Simulation summary

orthorhombic Ga2SbAs (space group Cmmm) / TPSSh (remark: doubtful: it includes the strain energy of another functional's geometry) / GaAs–GaSb mixing energy (P42/mnm endmembers as reference): 18.76 meV atom⁻¹